With r2SCAN+D3(BJ)-ATM, we obtain for the (10-10) surface of HfRhAs (P-62m) (22.9 Å film) a surface formation energy of 2.20 J/m2. With r2SCAN+SOC, we obtain for the (10$\bar{1}$0) surface of Sr$_{2}$PtIn$_{6}$ (#164) (11.2 Å film) (remark: doubtful: it includes the strain energy of another functional's geometry) a surface formation energy of 0.51 J/m2. Calculations on the (101) surface of Sr$_{5}$CaZn$_{4}$ (#123) (11.3 Å film) with rev-vdW-DF2 (remark: doubtful: it includes the strain energy of another functional's geometry) yield a surface formation energy of 0.70 J/m2. Calculations on the (10$\bar{1}$0) surface of Sc$_{3}$GaO (#194) (21.0 Å film) with SevenNet-l3i5 (machine-learned potential) yield a surface formation energy of 1.09 J/m2. With TM, we obtain for the (10$\bar{1}$1) surface of Rh$_{2}$AgSn$_{4}$ (#166) (10.9 Å film) (remark: doubtful: it includes the strain energy of another functional's geometry) a surface formation energy of 1.09 J/m2. With SOGGA, we obtain for the (001) surface of La2Pd2Au3 (C2/m) (6.7 Å film) a surface formation energy of 1.43 J/m2. With DFT-PBEsol, we obtain for the (100) surface of Sr2CuFeO3S (P4/nmm) (3.8 Å film) a surface formation energy of 0.81 J/m2. With DFT-PBEsol, we obtain for the (11-20) surface of Na2SrO2 (P-3m1) (9.4 Å film) a surface formation energy of 0.88 J/m2. With DFT-r2SCAN, we obtain for the (11$\bar{2}$0) surface of LaPdSi (#194) (8.4 Å film) a surface formation energy of 1.37 J/m2. With BEEF-vdW, we obtain for the (010) surface of Cs$_{5}$H$_{4}$Br (#12) (9.1 Å film) (remark: doubtful: it includes the strain energy of another functional's geometry) a surface formation energy of 0.22 J/m2. Calculations on the (001) surface of Sc$_{3}$Te$_{4}$ (#12) (12.6 Å film) with DFT-HSE06 (remark: doubtful: it includes the strain energy of another functional's geometry) yield a surface formation energy of 0.95 J/m2. Calculations on the (101) surface of CaSc$_{2}$In$_{3}$ (#123) (13.6 Å film) with HSE12s (remark: doubtful: it includes the strain energy of another functional's geometry) yield a surface formation energy of 0.97 J/m2. With DFT-r2SCAN, we obtain for the (10$\bar{1}$1) surface of Pd$_{2}$NiSn$_{4}$ (#166) (10.8 Å film) a surface formation energy of 0.82 J/m2. With DFT-r2SCAN, we obtain for the (100) surface of marcasite-type osmium ditelluride (10.5 Å film) a surface formation energy of 1.68 J/m2. With DFT-PBEsol, we obtain for the (100) surface of In$_{5}$P$_{4}$As (#82) (18.7 Å film) a surface formation energy of 0.87 J/m2. Calculations on the (100) surface of Mg3Au2Zn2 (Cmmm) (10.1 Å film) with DFT-HSE06 (remark: doubtful: it includes the strain energy of another functional's geometry) yield a surface formation energy of 1.01 J/m2. Calculations on the (100) surface of Mg$_{2}$AgAlS$_{4}$ (#121) (5.7 Å film) with DFT-PBEsol yield a surface formation energy of 0.87 J/m2. Calculations on the (11$\bar{2}$0) surface of BaIrNiCu (#160) (6.3 Å film) with rMS-RPBEl (remark: doubtful: it includes the strain energy of another functional's geometry) yield a surface formation energy of 1.33 J/m2. With PET-OMAD-S (machine-learned potential), we obtain for the (100) surface of TaGa$_{2}$Al (#139) (3.8 Å film) a surface formation energy of 1.74 J/m2. With LDA (VWN), we obtain for the (110) surface of TiMo$_{8}$ (#139) (13.3 Å film) (remark: doubtful: it includes the strain energy of another functional's geometry) a surface formation energy of 3.21 J/m2. Calculations on the (100) surface of ZrNiGe (#62) (13.0 Å film) with DFT-HSE06 (remark: doubtful: it includes the strain energy of another functional's geometry) yield a surface formation energy of 2.39 J/m2. With MACE-MPA-0 (machine-learned potential), we obtain for the (11$\bar{2}$0) surface of Au$_{5}$CuSn$_{6}$ (#162) (7.4 Å film) a surface formation energy of 0.49 J/m2. With DFT-r2SCAN, we obtain for the (10$\bar{1}$0) surface of NiAl$_{5}$ (#164) (7.3 Å film) a surface formation energy of 1.13 J/m2. With DFT-PBEsol, we obtain for the (10$\bar{1}$0) surface of ScHfP$_{2}$ (#166) (4.2 Å film) a surface formation energy of 1.58 J/m2. With r2SCAN+rVV10, we obtain for the (100) surface of TaB$_{2}$ (tantalum diboride) (#141) (7.9 Å film) a surface formation energy of 2.83 J/m2. With DFT-PBEsol, we obtain for the (001) surface of CsO4Br (I41/amd) (7.4 Å film) a surface formation energy of 0.08 J/m2. Calculations on the (100) surface of Cu2MnSiS4 (I-42m) (10.6 Å film) with DFT-PBEsol yield a surface formation energy of 0.93 J/m2. With DFT-r2SCAN, we obtain for the (010) surface of La$_{3}$Mn$_{2}$N$_{5}$ (#71) (7.5 Å film) (remark: not the ground state) a surface formation energy of 1.25 J/m2. With DFT-HSE06, we obtain for the (11-20) surface of Ca4N2BrI (R-3m) (5.6 Å film) a surface formation energy of 0.80 J/m2. With PET-OMat-S (machine-learned potential), we obtain for the (010) surface of Ru$_{3}$Pt$_{2}$Ag (#8) (4.1 Å film) a surface formation energy of 2.10 J/m2. With HSE12, we obtain for the (110) surface of Cu$_{2}$HgGeSe$_{2}$Te$_{2}$ (#42) (8.9 Å film) (remark: doubtful: it includes the strain energy of another functional's geometry) a surface formation energy of 0.51 J/m2. With SCAN+rVV10, we obtain for the (10$\bar{1}$0) surface of TiTaAl (#194) (7.9 Å film) (remark: doubtful: it includes the strain energy of another functional's geometry) a surface formation energy of 2.71 J/m2.